wurtzite GaN (P63mc), Fe on Ga's site next to interstitial H, charge +1, spin 5/2, about C3v symmetry, nucleus: Ga with 4 N at 1.90 to 2.01 Å and 1 Fe at 2.65 Å, 2.65 Å from the atom with the most spin, mean of 3 alike; r²SCAN on HSE06 geometries (remark: the isotropic part lacks core polarization; in a test radical the isotropic part was over 25% off the all-electron value); gallium-69 contact hyperfine constant 1.43 MHz; ⁶⁹Ga anisotropic hyperfine parameter b (A∥ = a + 2b) 0.86 MHz